According to PBEsol, RuCo₃Ni₃ intermetallic (R3m) has a net spin moment of 0.88 μB/atom.